Computed values

- vaporization of 1/2 Co2(CO)8(s) as CoC4O4(g), P21/m phase, molecular solid, 4 formula units in each primitive cell: rev-vdW-DF2 (remark: this method missed its lab check on differences between like compounds) change in zero-point energy on sublimation -8.2 kJ/mol
- Be(BH4)2 sublimation, crystallizing as chains in I41cd, with Z = 8 for the primitive cell: rev-vdW-DF2 (remark: this method missed its lab check on differences between like compounds) change in zero-point energy on sublimation -9.1 kJ/mol
- solid Ru(C5H4Br)(C5H5) (C5H4Br has SMILES Brc1ccc[cH-]1), P21/m phase, molecular solid, 2 formula units in each primitive cell: rev-vdW-DF2 (remark: this method missed its lab check on differences between like compounds) change in zero-point energy on sublimation -2.7 kJ/mol
- solid Hf(C13H14)(OMe)(Me) (C13H14 has SMILES CC(C)(c1ccc[cH-]1)c1ccc[cH-]1), molecular crystal, P21/c symmetry, primitive-cell Z = 4, hypothetical structure with the Zr analogue as template: rev-vdW-DF2 (remark: this method missed its lab check on differences between like compounds) change in zero-point energy on sublimation -3.3 kJ/mol
- sublimation Al2(C7H10F6NO2)2(Me)4(s) → Al2(C7H10F6NO2)2(Me)4(g) (C7H10F6NO2 has SMILES COCCNCC([O-])(C(F)(F)F)C(F)(F)F), molecular crystal, P21/c symmetry, primitive-cell Z = 2, hypothetical structure with the In analogue as template: rev-vdW-DF2 (remark: this method missed its lab check on differences between like compounds) change in zero-point energy on sublimation -4.0 kJ/mol
- solid Al2(C5H12N2)(Me)4, P2/c phase, molecular solid, 2 formula units in each primitive cell: rev-vdW-DF2 (remark: this method missed its lab check on differences between like compounds) change in zero-point energy on sublimation -3.8 kJ/mol
- sublimation 1/8 Li8(OtBu)8(s) → LiC4H9O(g), molecular solid, I-4, 1 f.u. per primitive cell: rev-vdW-DF2 (remark: this method missed its lab check on differences between like compounds; the crystal's structure is less sure, from a coarse mesh) change in zero-point energy on sublimation -5.4 kJ/mol
- solid In(iPr-amd)2Cl, C2/c phase, molecular solid, 2 formula units in each primitive cell: rev-vdW-DF2 (remark: this method missed its lab check on differences between like compounds) change in zero-point energy on sublimation -3.5 kJ/mol
- solid Ga(PMe3)ClH2, crystalline molecular solid of P21 symmetry, 2 formula units per primitive unit cell: rev-vdW-DF2 (remark: this method missed its lab check on differences between like compounds) change in zero-point energy on sublimation -3.4 kJ/mol
- solid Zr(C8H16NO)4 (C8H16NO has SMILES CC(C)N=C([O-])C(C)(C)C), molecular crystal, space group Cc, 2 formula units per primitive cell: rev-vdW-DF2 (remark: this method missed its lab check on differences between like compounds) change in zero-point energy on sublimation -3.1 kJ/mol
- Co(C5H5)2 in the solid state, molecular crystal, P21/c symmetry, primitive-cell Z = 2, hypothetical structure with the Fe analogue as template: rev-vdW-DF2 (remark: this method missed its lab check on differences between like compounds) change in zero-point energy on sublimation -3.7 kJ/mol
- Fe2(CO)6(S2) in the solid state, P-1 phase, molecular solid, 2 formula units in each primitive cell: rev-vdW-DF2 (remark: this method missed its lab check on differences between like compounds) change in zero-point energy on sublimation -3.0 kJ/mol
- solid Ru(C5Me5)(C5H7N2) (C5H7N2 has SMILES Cc1cc(C)[n-]n1), crystalline molecular solid of P212121 symmetry, 4 formula units per primitive unit cell: rev-vdW-DF2 (remark: this method missed its lab check on differences between like compounds) change in zero-point energy on sublimation -5.6 kJ/mol
- BeCl2 sublimation, chain structure, space group Ibam, 2 formula units per primitive cell: rev-vdW-DF2 (remark: this method missed its lab check on differences between like compounds) change in zero-point energy on sublimation -3.6 kJ/mol
- Mn(CO)5H in the solid state, C2/c phase, molecular solid, 4 formula units in each primitive cell: rev-vdW-DF2 (remark: this method missed its lab check on differences between like compounds) change in zero-point energy on sublimation -2.5 kJ/mol
- solid Cu(C13H25N2)(C8H18Si2) (C13H25N2 has SMILES CC(=CC(C)=NCC(C)C)[N-]CC(C)C, C8H18Si2 has SMILES C[Si](C)(C)C#C[Si](C)(C)C), molecular crystal, space group P-1, 2 formula units per primitive cell: rev-vdW-DF2 (remark: this method missed its lab check on differences between like compounds) change in zero-point energy on sublimation -3.6 kJ/mol